With harmonic transition-state theory on optB88-vdW//rev-vdW-DF2, we obtain for the CC(O)CHC(CF2)O* → CC(O)CHC(CF)O* + F* step on a η2-CuAl(001) slab with Al/Cu termination, Miller indices referred to axes b < c < a (remark: the same calculation in rev-vdW-DF2 missed its lab check on barriers; the surface itself rearranges) a log10 k_fwd (s⁻¹) at 200 °C of 11.9, a log10 k_fwd (s⁻¹) at 300 °C of 12.1, a log10 k_fwd (s⁻¹) at 400 °C of 12.2 and a log10 of the backward rate constant in site⁻¹ s⁻¹ at 300 °C and unit coverages of -3.7.

Calculations on HCOOH* → HCO* + OH* on CH3-precovered Ru(0001) (5.9 CH3/nm²) (supercell area of 1.02 nm²) with harmonic transition-state theory on r²SCAN+rVV10//rev-vdW-DF2 (remark: the same calculation in rev-vdW-DF2 missed its lab check on clean surfaces' barriers) yield a log10 k_fwd (s⁻¹) at 200 °C of 9.5, a log10 k_fwd (s⁻¹) at 300 °C of 10.0 and a log10 k_fwd (s⁻¹) at 400 °C of 10.3.

With harmonic transition-state theory on r²SCAN+rVV10//rev-vdW-DF2, we obtain for the reaction Mo((CH3)3CN)2(N(CH3)2)2* → Mo((CH3)3CN)2(CH3NCH2)(N(CH3)2)* + H* on Mo(110) precovered with 4.6 CN per nm² (supercell area of 1.75 nm²) (remark: the same calculation in rev-vdW-DF2 missed its lab check on clean surfaces' barriers; the surface itself rearranges; the layer rearranges into a higher form than its reference, and a lower one may exist) a log10 k_fwd (s⁻¹) at 200 °C of 7.9, a log10 k_fwd (s⁻¹) at 300 °C of 8.9, a log10 k_fwd (s⁻¹) at 400 °C of 9.5 and a log10(reaction probability per collision from the gas) at 300 °C, site blocking by the layer ignored of 0.0.

With harmonic transition-state theory on optB88-vdW//rev-vdW-DF2, we obtain for cyclo[CCH2CH2CCHCH2CHCH]* → cyclo[CCCH2CH2CCHCH2CH]* + H* on Ir(100) (remark: the same calculation in rev-vdW-DF2 missed its lab check on barriers) a log10 k_fwd (s⁻¹) at 200 °C of 12.0, a log10 k_fwd (s⁻¹) at 300 °C of 12.2, a log10 k_fwd (s⁻¹) at 400 °C of 12.4 and a log10 of the backward rate constant in site⁻¹ s⁻¹ at 300 °C and unit coverages of 7.2.

Calculations on the reaction AlH(CH3)* → AlH* + CH3* on Al-terminated NiAl(100) with harmonic transition-state theory on optB88-vdW//rev-vdW-DF2 (remark: the same calculation in rev-vdW-DF2 missed its lab check on barriers) yield a log10 k_fwd (s⁻¹) at 200 °C of 4.9, a log10 k_fwd (s⁻¹) at 300 °C of 6.1, a log10 k_fwd (s⁻¹) at 400 °C of 7.0 and a log10 of the backward rate constant in site⁻¹ s⁻¹ at 300 °C and unit coverages of 3.7.

Calculations on the reaction Hf(NH)F2* → HfF2* + NH* on Hf/N-terminated HfN(100) with harmonic transition-state theory on RPBE//rev-vdW-DF2 yield a log10 k_fwd (s⁻¹) at 200 °C of -11.0, a log10 k_fwd (s⁻¹) at 300 °C of -6.9, a log10 k_fwd (s⁻¹) at 400 °C of -3.9 and a log10 of the backward rate constant in site⁻¹ s⁻¹ at 300 °C and unit coverages of 6.2.

With harmonic transition-state theory on RPBE//rev-vdW-DF2, we obtain for conversion of surface-bound cyclo[CH(O)CH2CH2CHCHCH2CH2CH] to cyclo[C(O)CH2CH2CHCHCH2CH2CH] by O adatoms, with OH* as co-product, on Pt(111) a log10 of the forward rate constant in site⁻¹ s⁻¹ at 200 °C and unit coverages of -1.2, a log10 of the forward rate constant in site⁻¹ s⁻¹ at 300 °C and unit coverages of 1.3, a log10 of the forward rate constant in site⁻¹ s⁻¹ at 400 °C and unit coverages of 3.1 and a log10 of the backward rate constant in site⁻¹ s⁻¹ at 300 °C and unit coverages of -8.3.

Calculations on the reaction SiClI* → SiI* + Cl* on Si-terminated HfSi(210) (axes b < c < a) with harmonic transition-state theory on rev-vdW-DF2 (remark: this method missed its lab check on barriers) yield a log10 k_fwd (s⁻¹) at 200 °C of 11.6, a log10 k_fwd (s⁻¹) at 300 °C of 11.8, a log10 k_fwd (s⁻¹) at 400 °C of 11.9 and a log10 of the backward rate constant in site⁻¹ s⁻¹ at 300 °C and unit coverages of 9.6.

With harmonic transition-state theory on r²SCAN+rVV10//rev-vdW-DF2, we obtain for CHNH2* → CHNH* + H*, Al/Cu-terminated θ-CuAl2(101) (remark: the same calculation in rev-vdW-DF2 missed its lab check on barriers) a log10 k_fwd (s⁻¹) at 200 °C of 4.1, a log10 k_fwd (s⁻¹) at 300 °C of 5.7, a log10 k_fwd (s⁻¹) at 400 °C of 6.9 and a log10 of the backward rate constant in site⁻¹ s⁻¹ at 300 °C and unit coverages of 0.9.

With harmonic transition-state theory on r²SCAN+rVV10//rev-vdW-DF2, we obtain for BH3(ads) → BH2(ads) + H(ads) on Me-amd-precovered (2.5 nm⁻²) Rh(111) (1.57 nm² cell, Me-amd: N,N'-dimethylacetamidinate) (remark: the same calculation in rev-vdW-DF2 missed its lab check on clean surfaces' barriers; the slab's lower magnetic state isn't used) a log10 k_fwd (s⁻¹) at 200 °C of 12.4, a log10 k_fwd (s⁻¹) at 300 °C of 12.6, a log10 k_fwd (s⁻¹) at 400 °C of 12.8 and a log10 of the backward rate constant in site⁻¹ s⁻¹ at 300 °C and unit coverages of 10.7.

With harmonic transition-state theory on r²SCAN+rVV10//rev-vdW-DF2, we obtain for NH3_ads + I_ads → NH2_ads + HI_ads on mixed Mo/Si-terminated tetragonal MoSi2(110) (remark: the same calculation in rev-vdW-DF2 missed its lab check on barriers) a log10 of the forward rate constant in site⁻¹ s⁻¹ at 200 °C and unit coverages of -4.8, a log10 of the forward rate constant in site⁻¹ s⁻¹ at 300 °C and unit coverages of -1.9, a log10 of the forward rate constant in site⁻¹ s⁻¹ at 400 °C and unit coverages of 0.2 and a log10 of the backward rate constant in site⁻¹ s⁻¹ at 300 °C and unit coverages of 9.3.

Calculations on the dissociation of adsorbed SiH3N(CH3)2 into adsorbed N(CH3)2 and SiH3 on Si-terminated NbSi2(10-12) with 16.3 preadsorbed F atoms per nm² (supercell area of 1.53 nm²) with harmonic transition-state theory on rev-vdW-DF2 (remark: this method missed its lab check on clean surfaces' barriers; the surface itself rearranges; it may split as it lands; the layer has a lower arrangement that the search missed; a structure isn't fully relaxed; the layer rearranges into a higher form than its reference, and a lower one may exist; may include a further rebuilding of the surface; the barrier may be too low, as DFT didn't follow the whole path; may be too fast, as any rise to the separated fragments isn't counted) yield a log10 k_fwd (s⁻¹) at 200 °C of -12.0, a log10 k_fwd (s⁻¹) at 300 °C of -7.8 and a log10 k_fwd (s⁻¹) at 400 °C of -4.8.